compound & space group & case & theory & remark & net spin magnetic moment per cell [Bohr magnetons] & maximum atom-resolved spin moment [Bohr magnetons] \\
\hline
rhombohedral BiOsBa2O6 & R-3 & chlorine atom occupying an oxygen lattice site, 1 in every 18 substituted & r2SCAN+D3(BJ) & not the ground state & 8 & 1.567 \\
monoclinic ReSrO3 & C2/m & niobium atom occupying a rhenium lattice site, 1 in every 6 substituted & r2SCAN+D3(BJ)-ATM & - & 2 & 0.645 \\